{"compound": "amorphous Si3N4 with 4.3 NH2 and 4.3 NH per nm²", "system": "Mo(CO)6 adsorbed on a full inhibitor layer of hexafluoroacetylacetone (enol) (bound by Hhfac + NH2* → C5HO2F6* + NH3; 1.7 per nm²), less one molecule per cell,, 1.16 nm² cell", "method": "transition-state theory on r2SCAN+rVV10", "remark": "not checked against measurements; one patch of a glass that a learned potential made; the slab has a lower form; with estimated vibrations", "Arrhenius activation energy of molecular desorption at 250 °C [eV]": 0.61, "log10 of the prefactor of molecular desorption in s⁻¹ at 250 °C": 16.4, "common logarithm of k_des in s⁻¹ for the molecularly adsorbed species leaving intact at 150 °C": 9.1, "common logarithm of k_des in s⁻¹ for the molecularly adsorbed species leaving intact at 250 °C": 10.5, "common logarithm of k_des in s⁻¹ for the molecularly adsorbed species leaving intact at 350 °C": 11.5}
{"compound": "clean TiN(100)", "system": "tricarbonyl(1,3-cyclohexadiene)ruthenium adsorbed on a full inhibitor layer of acetic acid (bound by AcOH → C2H3O2* + ½ H2; 5.6 per nm²), less one molecule per cell,, 1.78 nm² cell", "method": "transition-state theory on rev-vdW-DF2//r2SCAN+rVV10", "remark": "not checked against measurements; with estimated vibrations", "Arrhenius activation energy of molecular desorption at 250 °C [eV]": 1.03, "common logarithm of k_des in s⁻¹ for the molecularly adsorbed species leaving intact at 150 °C": 7.5, "common logarithm of k_des in s⁻¹ for the molecularly adsorbed species leaving intact at 250 °C": 9.9, "common logarithm of k_des in s⁻¹ for the molecularly adsorbed species leaving intact at 350 °C": 11.4}
{"compound": "bare W(110)", "system": "(cyclopentadienyl)tris(dimethylamido)hafnium adsorbed on a full inhibitor layer of C6H6 (bound by C6H6 → C6H5* + ½ H2; 2.7 per nm²), 1.48 nm² cell", "method": "transition-state theory on optB88-vdW//r2SCAN+rVV10", "remark": "not checked against measurements; with estimated vibrations", "Arrhenius activation energy of molecular desorption at 250 °C [eV]": 0.94, "common logarithm of k_des in s⁻¹ for the molecularly adsorbed species leaving intact at 150 °C": 7.9, "common logarithm of k_des in s⁻¹ for the molecularly adsorbed species leaving intact at 250 °C": 10.0, "common logarithm of k_des in s⁻¹ for the molecularly adsorbed species leaving intact at 350 °C": 11.5}
{"compound": "amorphous Al2O3 slab terminated by 7.2 F per nm²", "system": "MoO2Cl2 adsorbed on a full inhibitor layer of aniline (bound by aniline → aniline*; 0.9 per nm²), 1.11 nm² cell", "method": "transition-state theory on HSE06-D3(BJ)//r2SCAN+rVV10", "remark": "not checked against measurements; one patch of a glass that a learned potential made; the slab has a lower form; with estimated vibrations", "Arrhenius activation energy of molecular desorption at 400 °C [eV]": 1.01, "common logarithm of k_des in s⁻¹ for the molecularly adsorbed species leaving intact at 250 °C": 7.4, "common logarithm of k_des in s⁻¹ for the molecularly adsorbed species leaving intact at 400 °C": 9.6, "common logarithm of k_des in s⁻¹ for the molecularly adsorbed species leaving intact at 550 °C": 11.0}
{"compound": "bare C54-TiSi2(001)", "system": "dicarbonyl(cyclopentadienyl)(ethyl)ruthenium adsorbed, 1.57 nm² cell", "method": "transition-state theory on rev-vdW-DF2//r2SCAN+rVV10", "remark": "not checked against measurements; includes a rearrangement of the surface; the adsorbed molecule has a nearly broken bond; the slab has a lower form", "Arrhenius activation energy of molecular desorption at 250 °C [eV]": 2.57, "common logarithm of k_des in s⁻¹ for the molecularly adsorbed species leaving intact at 150 °C": -8.3, "common logarithm of k_des in s⁻¹ for the molecularly adsorbed species leaving intact at 250 °C": -2.4, "common logarithm of k_des in s⁻¹ for the molecularly adsorbed species leaving intact at 350 °C": 1.6, "common logarithm of k_des in s⁻¹ for the molecularly adsorbed species leaving intact at 450 °C": 4.4}
{"compound": "clean Cu(111)", "system": "tetrakis(dimethylamido)hafnium adsorbed on a full inhibitor layer of 2,2,6,6-tetramethyl-3,5-heptanedione (enol) (bound by Hthd → C11H19O2* + ½ H2; 1.3 per nm²), less one molecule per cell,, 1.48 nm² cell", "method": "transition-state theory on optB88-vdW//r2SCAN+rVV10", "remark": "not checked against measurements; with estimated vibrations", "Arrhenius activation energy of molecular desorption at 250 °C [eV]": 1.66, "common logarithm of k_des in s⁻¹ for the molecularly adsorbed species leaving intact at 150 °C": 2.4, "common logarithm of k_des in s⁻¹ for the molecularly adsorbed species leaving intact at 250 °C": 6.3, "common logarithm of k_des in s⁻¹ for the molecularly adsorbed species leaving intact at 350 °C": 8.8}
{"compound": "pristine Ge(100) with tilted dimers in a p(2×2) arrangement", "system": "GeCl4 adsorbed, 1.28 nm² cell", "method": "transition-state theory on optB88-vdW//r2SCAN+rVV10", "remark": "not checked against measurements", "Arrhenius activation energy of molecular desorption at 250 °C [eV]": 0.45, "common logarithm of k_des in s⁻¹ for the molecularly adsorbed species leaving intact at 150 °C": 10.3, "common logarithm of k_des in s⁻¹ for the molecularly adsorbed species leaving intact at 250 °C": 11.4, "common logarithm of k_des in s⁻¹ for the molecularly adsorbed species leaving intact at 350 °C": 12.1, "common logarithm of k_des in s⁻¹ for the molecularly adsorbed species leaving intact at 450 °C": 12.5}
{"compound": "clean Mo(110)", "system": "H2O adsorbed on a full inhibitor layer of (dimethylamino)trimethylsilane (bound by SiMe3(NMe2) → SiC5H14N* + ½ H2; 2.0 per nm²), 1.54 nm² cell", "method": "transition-state theory on r2SCAN+rVV10", "remark": "this method missed its lab check on layers' densities and losses; includes a rearrangement of the surface", "Arrhenius activation energy of molecular desorption at 250 °C [eV]": 0.32, "log10 of the prefactor of molecular desorption in s⁻¹ at 250 °C": 15.6, "common logarithm of k_des in s⁻¹ for the molecularly adsorbed species leaving intact at 150 °C": 11.8, "common logarithm of k_des in s⁻¹ for the molecularly adsorbed species leaving intact at 250 °C": 12.5, "common logarithm of k_des in s⁻¹ for the molecularly adsorbed species leaving intact at 350 °C": 13.0}
{"compound": "amorphous SiO2 with 4.1 OH per nm²", "system": "diethylzinc adsorbed on a full inhibitor layer of (dimethylamino)trimethylsilane (bound by SiMe3(NMe2) + H* → SiC3H9* + C2H7N; 2.8 per nm²), less one molecule per cell,, 1.45 nm² cell", "method": "transition-state theory on r2SCAN+rVV10", "remark": "not checked against measurements; one patch of a glass that a learned potential made; the slab has a lower form; with estimated vibrations", "Arrhenius activation energy of molecular desorption at 250 °C [eV]": 0.67, "log10 of the prefactor of molecular desorption in s⁻¹ at 250 °C": 17.0, "common logarithm of k_des in s⁻¹ for the molecularly adsorbed species leaving intact at 150 °C": 9.0, "common logarithm of k_des in s⁻¹ for the molecularly adsorbed species leaving intact at 250 °C": 10.5, "common logarithm of k_des in s⁻¹ for the molecularly adsorbed species leaving intact at 350 °C": 11.5}
{"compound": "m-ZrO2(-111) hydroxylated with 4.5 bridging OH nm⁻²", "system": "HfI4 adsorbed, 1.33 nm² cell", "method": "transition-state theory on optB88-vdW//r2SCAN+rVV10", "remark": "not checked against measurements; includes a rearrangement of the surface", "Arrhenius activation energy of molecular desorption at 250 °C [eV]": 2.85, "common logarithm of k_des in s⁻¹ for the molecularly adsorbed species leaving intact at 150 °C": -16.2, "common logarithm of k_des in s⁻¹ for the molecularly adsorbed species leaving intact at 250 °C": -9.6, "common logarithm of k_des in s⁻¹ for the molecularly adsorbed species leaving intact at 350 °C": -5.3, "common logarithm of k_des in s⁻¹ for the molecularly adsorbed species leaving intact at 450 °C": -2.1}
{"compound": "amorphous WO3 with 4.1 OH per nm² (a model of tungsten's native oxide)", "system": "bis(ethylcyclopentadienyl)ruthenium adsorbed on a full inhibitor layer of butylphosphonic acid (bound by BuPO3H2 + OH* → PC4H10O3* + H2O; 1.4 per nm²), 1.46 nm² cell", "method": "transition-state theory on optB88-vdW//r2SCAN+rVV10", "remark": "not checked against measurements; its electronic state is in doubt; one patch of a glass that a learned potential made; with estimated vibrations", "Arrhenius activation energy of molecular desorption at 250 °C [eV]": 1.23, "common logarithm of k_des in s⁻¹ for the molecularly adsorbed species leaving intact at 150 °C": 3.6, "common logarithm of k_des in s⁻¹ for the molecularly adsorbed species leaving intact at 250 °C": 6.4, "common logarithm of k_des in s⁻¹ for the molecularly adsorbed species leaving intact at 350 °C": 8.3}
{"compound": "clean Ru(0001)", "system": "(cyclopentadienyl)tris(dimethylamido)hafnium adsorbed on a full inhibitor layer of benzotriazole (bound by benzotriazole → C6H5N3*; 1.9 per nm²), less one molecule per cell,, 1.57 nm² cell", "method": "transition-state theory on optB88-vdW//r2SCAN+rVV10", "remark": "not checked against measurements; with estimated vibrations", "Arrhenius activation energy of molecular desorption at 250 °C [eV]": 1.41, "common logarithm of k_des in s⁻¹ for the molecularly adsorbed species leaving intact at 150 °C": 7.1, "common logarithm of k_des in s⁻¹ for the molecularly adsorbed species leaving intact at 250 °C": 10.3, "common logarithm of k_des in s⁻¹ for the molecularly adsorbed species leaving intact at 350 °C": 12.4}
{"compound": "OH-terminated amorphous TiO2 (4.1 OH nm⁻²)", "system": "TiCl4 adsorbed on a full inhibitor layer of butanethiol (bound by BuSH + OH* → C4H9S* + H2O; 2.7 per nm²), less one molecule per cell,, 1.46 nm² cell", "method": "transition-state theory on r2SCAN+rVV10", "remark": "not checked against measurements; one patch of a glass that a learned potential made; with estimated vibrations", "Arrhenius activation energy of molecular desorption at 250 °C [eV]": 1.54, "log10 of the prefactor of molecular desorption in s⁻¹ at 250 °C": 17.1, "common logarithm of k_des in s⁻¹ for the molecularly adsorbed species leaving intact at 150 °C": -1.3, "common logarithm of k_des in s⁻¹ for the molecularly adsorbed species leaving intact at 250 °C": 2.3, "common logarithm of k_des in s⁻¹ for the molecularly adsorbed species leaving intact at 350 °C": 4.6}
{"compound": "OH-terminated amorphous HfO2 (6.7 OH nm⁻²)", "system": "HfCl4 adsorbed on a full inhibitor layer of butanethiol (bound by BuSH + OH* → C4H9S* + H2O; 3.3 per nm²), less one molecule per cell,, 1.19 nm² cell", "method": "transition-state theory on HSE06-D3(BJ)//r2SCAN+rVV10", "remark": "not checked against measurements; one patch of a glass that a learned potential made; with estimated vibrations", "Arrhenius activation energy of molecular desorption at 250 °C [eV]": 1.92, "common logarithm of k_des in s⁻¹ for the molecularly adsorbed species leaving intact at 150 °C": -5.8, "common logarithm of k_des in s⁻¹ for the molecularly adsorbed species leaving intact at 250 °C": -1.4, "common logarithm of k_des in s⁻¹ for the molecularly adsorbed species leaving intact at 350 °C": 1.6}
{"compound": "(0001)-oriented 4H-SiC whose topmost Si atoms each carry one chemisorbed H", "system": "aniline adsorbed, 0.98 nm² cell", "method": "transition-state theory on HSE06-D3(BJ)//r2SCAN+rVV10", "remark": "not checked against measurements; on the hexagonally stacked one of this polytype's two terraces", "Arrhenius activation energy of molecular desorption at 250 °C [eV]": 0.47, "common logarithm of k_des in s⁻¹ for the molecularly adsorbed species leaving intact at 150 °C": 10.7, "common logarithm of k_des in s⁻¹ for the molecularly adsorbed species leaving intact at 250 °C": 11.8, "common logarithm of k_des in s⁻¹ for the molecularly adsorbed species leaving intact at 350 °C": 12.5, "common logarithm of k_des in s⁻¹ for the molecularly adsorbed species leaving intact at 450 °C": 13.0}
{"compound": "amorphous MoO3 with 4.1 × 10¹⁴ OH/cm² (model of Mo native oxide)", "system": "trichloro(cyclopentadienyl)hafnium adsorbed, 1.46 nm² cell", "method": "transition-state theory on optB88-vdW//r2SCAN+rVV10", "remark": "not checked against measurements; one patch of a glass that a learned potential made", "Arrhenius activation energy of molecular desorption at 250 °C [eV]": 1.10, "common logarithm of k_des in s⁻¹ for the molecularly adsorbed species leaving intact at 150 °C": 5.1, "common logarithm of k_des in s⁻¹ for the molecularly adsorbed species leaving intact at 250 °C": 7.6, "common logarithm of k_des in s⁻¹ for the molecularly adsorbed species leaving intact at 350 °C": 9.3, "common logarithm of k_des in s⁻¹ for the molecularly adsorbed species leaving intact at 450 °C": 10.5}
{"compound": "Cu2O(100) model of the Cu native oxide, with 5.6 bridging OH sites per nm²", "system": "bis(cyclopentadienyl)dihydridomolybdenum adsorbed, 1.43 nm² cell", "method": "transition-state theory on HSE06-D3(BJ)//r2SCAN+rVV10", "remark": "not checked against measurements", "Arrhenius activation energy of molecular desorption at 250 °C [eV]": 1.08, "common logarithm of k_des in s⁻¹ for the molecularly adsorbed species leaving intact at 150 °C": 4.3, "common logarithm of k_des in s⁻¹ for the molecularly adsorbed species leaving intact at 250 °C": 6.8, "common logarithm of k_des in s⁻¹ for the molecularly adsorbed species leaving intact at 350 °C": 8.4, "common logarithm of k_des in s⁻¹ for the molecularly adsorbed species leaving intact at 450 °C": 9.6}
{"compound": "bare Si(100), with buckled dimers (p(2×2))", "system": "SnCl4 adsorbed, 1.18 nm² cell", "method": "transition-state theory on r2SCAN+rVV10", "remark": "a lower, reacted state exists", "Arrhenius activation energy of molecular desorption at 250 °C [eV]": 0.37, "log10 of the prefactor of molecular desorption in s⁻¹ at 250 °C": 15.6, "common logarithm of k_des in s⁻¹ for the molecularly adsorbed species leaving intact at 150 °C": 11.2, "common logarithm of k_des in s⁻¹ for the molecularly adsorbed species leaving intact at 250 °C": 12.1, "common logarithm of k_des in s⁻¹ for the molecularly adsorbed species leaving intact at 350 °C": 12.6, "common logarithm of k_des in s⁻¹ for the molecularly adsorbed species leaving intact at 450 °C": 13.0}